Calculated properties

Within r²SCAN, tetragonal FeTi2N in P4/nmm, tetragonal is found to have a V/N of 11.4 Å3/atom.
monoclinic Hg3MgO4 in C2/m, monoclinic was studied in r²SCAN+rVV10, where its formation energy from the elements equals -1.00 eV/atom.
orthorhombic AlSc4N5 in Cmc21, orthorhombic was studied in r²SCAN, where its V/N equals 11.1 Å3/atom.
cubic Tm4Se3S3 in I213, cubic was studied in HSE06 (remark: 4f levels left out), where its computed band gap equals 2.87 eV.
Within r²SCAN, BiScO4 in P2/c is found to have a mass density of 6.97 g/cm3, an energy relative to competing phases of 23 meV per atom and a cohesive energy of the solid of 5.08 eV/atom.
rhombohedral TcMo2Ba4O12 in R-3m, rhombohedral was studied in r²SCAN+U, where its maximum on-site magnetic moment equals 1.59 μB, its saturation magnetisation μ_0M_s equals 0.00 T and its energy gain of the FM state over the most stable alternative spin configuration equals -53 meV per magnetic atom.
Within r²SCAN+U, monoclinic PdCuO2 in P2/m, monoclinic is found to have a mass density of 7.17 g/cm3.
tetragonal V4ZrAs2 in P42/mnm, tetragonal was studied in PBEsol, where its magnetic moment equals 0.00 Bohr magnetons per atom.
Within r²SCAN, BaCo8RuSi4 in I4/mcm (remark: the magnetic order is undecided) is found to have a magnetic moment of 0.60 Bohr magnetons per atom.
Within r²SCAN, trigonal AlNi18O38 in P-3, trigonal is found to have a resistivity–mean free path product of 91.9 10⁻¹⁶ Ω m², a minimum ρλ over the transport axes of 86.5 10⁻¹⁶ Ω m², a ρλ along the worst axis of 104.9 10⁻¹⁶ Ω m² and a current spin polarization P (majority minus minority) of 0.00 %.
Within r²SCAN, monoclinic BiTlO4 in P21/c, monoclinic is found to have a shear modulus μ of 47 GPa and an elastic modulus of 126 GPa.
Within r²SCAN, orthorhombic Nb4RuBa3LiO15 in Pmc21, orthorhombic is found to have a V/N of 13.3 Å3/atom.